Within r2SCAN+rVV10, NpI3 in Cmcm is found to have an average partial charge on neptunium by Bader partitioning of 1.80 e and an average partial charge on iodine by Bader partitioning of -0.60 e.
Ti3Ni2Ir2 in C2/m was studied in DFT (r2SCAN), where its single-crystal elastic constant C11 equals 308 GPa, its single-crystal elastic constant C12 equals 179 GPa, its single-crystal elastic constant C13 equals 157 GPa, its single-crystal elastic constant C22 equals 264 GPa, its single-crystal elastic constant C23 equals 190 GPa and its single-crystal elastic constant C33 equals 275 GPa.
Within DFT (r2SCAN), Ba4GaTaO8 in Cmmm is found to have a bulk/shear modulus ratio of 2.13, a longitudinal elastic wave velocity (v_l) of 4.97 km/s, a sound velocity v_T (shear mode) of 2.67 km/s, an average sound velocity of 2.98 km/s, a θ_D of 354 K and a minimal lattice thermal conductivity (k_min) of 0.92 W/mK.
Within DFT (r2SCAN), Ta2FePt in P4/mmm is found to have a magnitude of the Fe spin magnetic moment with spin-orbit coupling of 1.62 μB.
Sb-121 Moessbauer spectrometry of BiGeSbO6 in P312 was studied in DFT (r2SCAN), where its isomer shift at Sb nuclei (InSb standard) equals 7.95 mm/s, its Sb quadrupole coupling constant equals -2.17 mm/s, its principal EFG component V_zz at the Sb site equals 4.94 ×10²¹ V/m² and its EFG asymmetry (Sb) equals 0.00.
Within r2SCAN+rVV10, Tl3CrS3 in P21/m is found to have an electron DOS mass m_de of 0.51 m₀, an effective density of states for electrons at T = 300 K of 9e+18 cm^-3, a splitting between the lowest CB and the next like-spin CB of 0.00 eV, an effective mass of holes of 0.42 m₀, a hole density-of-states effective mass of 0.62 m₀ and an effective density of states for holes at T = 300 K of 1.2e+19 cm^-3.
Within DFT (r2SCAN), Fe2SiP in Pmc21 is found to have an average partial charge on iron by Bader partitioning of 0.11 e, an average partial charge on silicon by Bader partitioning of 0.37 e and an average partial charge on phosphorus by Bader partitioning of -0.59 e.
Within DFT (r2SCAN), ordered In0.5Al0.5O in R-3m is found to have an electron occupation of the 5s subshell per indium atom of 0.8, an indium 5s band centre (filled states only, Fermi level at zero) of -7.10 eV, an electron occupation of the 5p subshell per indium atom of 1.6, an indium 5p band centre (filled states only, Fermi level at zero) of -4.53 eV, an electron occupation of the 3p subshell per aluminum atom of 0.7 and an aluminum 3p band centre (filled states only, Fermi level at zero) of -6.01 eV.
Sc7RhCl12 in R-3 was studied in DFT (r2SCAN), where its partial DOS of Sc 3d states at E_F per eV and Sc atom equals 0.44, its partial DOS of Rh 4d states at E_F per eV and Rh atom equals 0.019 and its partial DOS of Cl 3p states at E_F per eV and Cl atom equals 0.020.
Within DFT (r2SCAN), LaPdPt4 in P-6m2 is found to have a Pd quadrupolar coupling magnitude of 120 MHz and a highest pure quadrupole resonance frequency of palladium of 36.1 MHz.
Within r2SCAN+rVV10, Eu(SH)I in P63mc is found to have an effective density of states for holes at T = 300 K of 3.5e+21 cm^-3, a splitting between the top valence band and the next same-spin band of 0.00 eV and an energy separation between the spin-up and spin-down valence-band maxima of 2.96 eV.
Ir-193 Moessbauer spectrometry of BaSr3Ir in Pmn21 was studied in r2SCAN+rVV10, where its Ir IS vs. Ir metal equals 2.88 mm/s.
K2Np(PO4)2 in P-3 was studied in hybrid DFT (HSE06), where its theoretical direct band gap equals 4.05 eV.
Within DFT (r2SCAN), CaLa2Mg5 in I4/mmm is found to have an average Bader volume per Ca atom of 17.2 Å^3, an average Bader volume per La atom of 32.5 Å^3 and an average Bader volume per Mg atom of 29.8 Å^3.
weberite-type Sm3TaO7 in Cmcm was studied in r2SCAN shifted to the HSE06 gap, where its refractive index in the long-wavelength limit equals 2.02, its electronic dielectric constant equals 4.08, its refractive index at 589 nm equals 2.06, its long-wavelength refractive-index anisotropy equals 0.046, its optical anisotropy Δn (589 nm) equals 0.052 and its Abbe number equals 39.
Within DFT (r2SCAN), ordered Hf0.25Zr0.75Nb2 in R3m is found to have a formation energy from the elements of 0.06 eV atom⁻¹.
ScNiRuP2 in I-4m2 was studied in DFT (r2SCAN), where its interband part of Im ε(ω) at a photon energy of 0.5 eV equals 48, its interband part of Im ε(ω) at a photon energy of 0.75 eV equals 39, its interband part of Im ε(ω) at a photon energy of 1 eV equals 37, its interband part of Im ε(ω) at a photon energy of 1.25 eV equals 31, its interband part of Im ε(ω) at a photon energy of 1.5 eV equals 23 and its interband part of Im ε(ω) at a photon energy of 2 eV equals 18.
C14 Laves phase DyRe2 was studied in DFT (r2SCAN), where its bulk modulus B equals 217 GPa.
Within DFT (r2SCAN), SrYPd2 in P4/mmm is found to have an interband part of Im ε(ω) at a photon energy of 0.5 eV of 20, an interband part of Im ε(ω) at a photon energy of 0.75 eV of 13, an interband part of Im ε(ω) at a photon energy of 1 eV of 20, an interband part of Im ε(ω) at a photon energy of 1.25 eV of 22, an interband part of Im ε(ω) at a photon energy of 1.5 eV of 19 and an interband part of Im ε(ω) at a photon energy of 2 eV of 12.
LaNi4Pt in Cmmm was studied in DFT (r2SCAN) (remark: metallic, and in good metals electrons carry most of the heat), where its bulk/shear modulus ratio equals 2.30, its longitudinal elastic wave velocity (v_l) equals 4.85 km/s, its sound velocity v_T (shear mode) equals 2.55 km/s, its average sound velocity equals 2.85 km/s, its θ_D equals 345 K and its minimal lattice thermal conductivity (k_min) equals 0.91 W/mK.
Within DFT (r2SCAN), Zr5TaZn4 in P4/mmm is found to have an electron occupation of the 4d subshell per zirconium atom of 3.4, a zirconium 4d band centre (filled states only, Fermi level at zero) of -1.63 eV, an electron occupation of the 5d subshell per tantalum atom of 4.0, a tantalum 5d band centre (filled states only, Fermi level at zero) of -1.47 eV, an electron occupation of the 3d subshell per zinc atom of 9.9 and a zinc 3d band centre (filled states only, Fermi level at zero) of -7.21 eV.
Within r2SCAN+rVV10, C18H16FNO in P21 is found to have a C–H nearest-neighbor distance of 1.08 Å, a C–C nearest-neighbor distance of 1.34 Å, a C–F nearest-neighbor distance of 1.35 Å and an O–N nearest-neighbor distance of 1.44 Å.
AcGaRuO6 in P-31c was studied in r2SCAN shifted to the HSE06 gap, where its refractive index in the long-wavelength limit equals 2.50, its electronic dielectric constant equals 6.24, its refractive index at 589 nm equals 2.53, its long-wavelength refractive-index anisotropy equals 0.214, its optical anisotropy Δn (589 nm) equals 0.345 and its threshold energy for direct absorption of 1 per micrometer equals 1.58 eV.
CaNi5Ga2 in Immm was studied in DFT (r2SCAN), where its partial DOS of Ca 3d states at E_F per eV and Ca atom equals 0.19, its partial DOS of Ni 3d states at E_F per eV and Ni atom equals 0.43, its partial DOS of Ga 4s states at E_F per eV and Ga atom equals 0.058 and its partial DOS of Ga 4p states at E_F per eV and Ga atom equals 0.24.
Within r2SCAN+U+rVV10, FePdCl5 in C2/c is found to have a m*_e (∥ layers) of 0.94 m₀, an electron DOS mass m_de of 3.9 m₀, an effective density of states for electrons at T = 300 K of 2e+20 cm^-3, a splitting between the lowest CB and the next like-spin CB of 0.01 eV, an effective mass of holes of 5.2 m₀ and an in-plane hole mass of 6.9 m₀.
PuHfF7 in P21 was studied in DFT (r2SCAN), where its theoretical band-gap energy equals 1.03 eV.
Ca2AgGe in P4/mmm was studied in DFT (r2SCAN), where its principal EFG component V_zz at the Ca site equals -1.31 ×10²¹ V/m², its EFG asymmetry (Ca) equals 0.08, its Ca quadrupolar coupling magnitude equals 1.30 MHz, its highest pure quadrupole resonance frequency of calcium equals 0.277 MHz, its principal EFG component V_zz at the Ag site equals -5.19 ×10²¹ V/m² and its EFG asymmetry (Ag) equals 0.00.
Within DFT (r2SCAN), BaMg3Al in P21/m is found to have an interband part of Im ε(ω) at a photon energy of 3 eV of 8.9 and an interband part of Im ε(ω) at a photon energy of 5 eV of 2.1.
Sc3Ir2CuAl3 in P-62m was studied in DFT (r2SCAN), where its Cu–Al nearest-neighbor distance equals 2.51 Å, its Ir–Al nearest-neighbor distance equals 2.64 Å and its Sc–Ir nearest-neighbor distance equals 2.77 Å.
Within DFT (r2SCAN), BaFeN2 in C2/c is found to have a single-crystal elastic constant C44 of 11.8 GPa, a single-crystal elastic constant C55 of 40.7 GPa, a single-crystal elastic constant C66 of 22.9 GPa, a single-crystal elastic constant C15 of 16.6 GPa, a single-crystal elastic constant C25 of 3.9 GPa and a single-crystal elastic constant C35 of -34.0 GPa.
Within hybrid DFT (HSE06), CaAl2O4 in P21/m is found to have a theoretical direct band gap of 6.89 eV and a theoretical band gap with SOC of 6.89 eV.
Within DFT (r2SCAN), RbLi2(OH)3 in P21/m is found to have a volume of 10.1 Å³/atom.